DFT results

* TaFe2As3 (No. 194): r2SCAN+rVV10 net spin moment 0.0 Bohr magnetons per atom
* alpha-lanthanum metaborate: r2SCAN+rVV10 net spin moment 0.0 Bohr magnetons per atom